DFT results

At the DFT-r2SCAN level, V6Mn5Ir (Immm, #71) (remark: metallic, and in good metals electrons carry most of the heat) shows a B/G of 1.30, a v_l of 5.39 km s⁻¹, a speed of sound (transverse waves) of 3.32 km s⁻¹, a Debye sound velocity v_D of 3.66 km s⁻¹, a T_D of 458 K and a lower limit of lattice thermal conductivity of 1.2 W/(m K). At the r²SCAN+U level, Fr3Ni2F7 (I4/mmm, #139) shows a net magnetization of 0.0 μ_B/atom. At the DFT-r2SCAN level, CaAu6Zn6 (Immm, #71) shows a K_0 of 109 GPa. According to DFT-r2SCAN, Sr2Ni5Ge4 (Fmmm) has a mean atomic volume of 17 Å³/atom.